DFT results

Compound & Symmetry & System & Theory & Remark & Result \\
\hline
NbCu2(10-10) slab & P63/mmc & 12.5 Å film & r2SCAN & - & E_vac − EF 4.15 eV \\
V7Ir & I4/mmm & Ti substituting for vanadium (Ti_V) (site 2 of 3), 1 in 28 & PBEsol & - & substitution energy 0.42 eV \\
Ti4W4C5 & R3m & Hf substituting for Ti (HfTi) (3-fold site), 1 in 8 & PBEsol & - & substitution energy 0.23 eV \\
Nb6Mo5Cu & Immm & (001) surface, 20.2 Å film & BEEF-vdW & - & E_vac − EF 4.88 eV \\
Fe4Pt5 & I4/mmm & (110) surface, 11.4 Å film & PET-OMat-S (machine-learned potential) & - & E_surf 2.27 J/m^2 \\
L12 AgCu3 & Pm-3m & - & HSE06 & - & calculated band gap 0.00 eV \\
MoVS3Te & P-6m2 & - & HISS & - & maximum site-projected spin moment 1.257 Bohr magnetons \\
CsKRhF6 & P3m1 & - & SevenNet-0 (machine-learned potential) & doubtful: it relaxed to a cell whose proportions differ from the given one's by over 8% & E_form -2.20 eV atom⁻¹ \\
CsCaN3O6 & R3 & Rb substituting for Cs (RbCs), 1 in 4 & r2SCAN+D3(BJ) & - & calculated largest energy gap near the Fermi level 3.049 eV; calculated gap between the highest occupied and lowest unoccupied levels 3.049 eV \\
Ir4Al(101) slab & I4/m & 9.7 Å film & HSE06 & doubtful: it includes the strain energy of another functional's geometry & E_surf 3.05 J/m^2 \\
ZrNiSi & P4/nmm & (001) surface, 19.0 Å film & WC & - & E_vac − EF 3.06 eV \\
NiAuAgIn2 & P3m1 & - & r2SCAN & - & density of states within about 0.2 eV of the Fermi energy 0.454 states/eV per atom \\
La3Pt3P2 & Cmcm & - & HSE06 & - & density of states within about 0.4 eV of the Fermi energy 0.348 states/eV per atom \\
wurtzite InN & P63mc & Ag substituting for In, 1 in 18 & TPSSh & doubtful: the moment doesn't fit the electron count, so bands are partly filled on this k-mesh & calculated gap between the highest occupied and lowest unoccupied levels 0.000 eV; net magnetic moment of the simulation cell (spin only) 2.25 Bohr magnetons; maximum site-projected spin moment 0.390 Bohr magnetons \\
W2Mo2STe7 & P1 & Bi substituting for Te (BiTe) (site 6 of 7), 1 in 14 & rVV10 & doubtful: it relaxed to a cell whose proportions differ from the given one's by over 8% & net magnetic moment of the simulation cell (spin only) 0.521 Bohr magnetons; maximum site-projected spin moment 0.093 Bohr magnetons \\
TaIrNiZn & I-4m2 & - & LDA & - & density of states within about 0.4 eV of the Fermi energy 0.559 states/eV per atom \\